Calculated properties

A Sb_Al center in cubic AlAs8Ga7 (F-43m) (ordered phase of the alloy) was studied in DFT-r2SCAN, where its unpaired electron count at charge +2 equals 0.0, its unpaired electron count at charge +1 equals 1, its unpaired electron count at charge 0 equals 0.0 and its on-site magnetic moment of Sb in the +1 charge state, integrated over the PAW sphere equals 0.09 Bohr magnetons. Interstitial N in rhombohedral LaAlO3 (R-3c) was studied in DFT-r2SCAN (remark: the spin is unsure; a lower state may be missing; the guest may have taken a host atom's site), where its unpaired electron count at charge -3 equals 0.0. Vanadium replacing Mo in 2H-MoTe2 (P63/mmc) was studied in r²SCAN+rVV10, where its unpaired electron count at charge 0 equals 1, its unpaired electron count at charge -1 equals 0.0 and its on-site magnetic moment of V in the 0 charge state, integrated over the PAW sphere equals 0.64 Bohr magnetons. Within DFT-r2SCAN, Ta on Zr's site in ZrSiO4 (I41/amd) is found to have an unpaired electron count at charge +1 of 0.0, an unpaired electron count at charge 0 of 1 and an on-site magnetic moment of Ta in the 0 charge state, integrated over the PAW sphere of 0.75 Bohr magnetons.